With HSE06 ΔSCF on r2SCAN+rVV10 geometries, we obtain for a surface O atom (bonded to Al, and to Mo of the adsorbate; 0.6 Å above the adsorbate-free surface's top heavy atom) beside the adsorbed product of the step O-H* + MoF6 → O-MoF5* + HF on hydroxylated α-Al2O3(0001) termination with 15.3 μ-OH/nm² (coverage 0.73 per nm²) (remark: its lab check passed, but had no case like this; the product may have lower forms; less sure, as electrons probably drifted into a level that the hole pulls down) a core-level O 1s binding energy (from the vacuum level of the adsorbate-free surface, calibrated to one measured line) of 536.15 eV and a core-level O 1s binding-energy shift (relative to the substrate's own line) of 1.99 eV.